{"compound": "aqueous-phase [Ru(SO4)(H2O)5]", "system": "octahedral, singlet, ligand bound by 1 sulfuryl O; ligand, in any protonation state: sulfate", "method": "ωB97M-V/SMD//B3LYP-D4 with no outer waters", "remark": "a structure keeps a stray imaginary mode", "Wiberg bond order from Ru to the ligand's sulfuryl O": 0.34, "lowest Ru–H2O bond order (Wiberg)": 0.27, "WBI_max(Ru–OH₂)": 0.31}